alpha-Al2O3 [R-3c], Hf on Al's site next to a vacancy of O, charge 0, spin 1/2, about C1 symmetry, nucleus: Hf with 5 O at 2.02 to 2.34 Å, part of the defect and with the most spin / HSE06 / net spin on the atom (in its Voronoi cell): 0.527 electrons / net s spin on the atom (in its PAW sphere): 0.004 electrons / net p spin on the atom (in its PAW sphere): 0.011 electrons / net d spin on the atom (in its PAW sphere): 0.433 electrons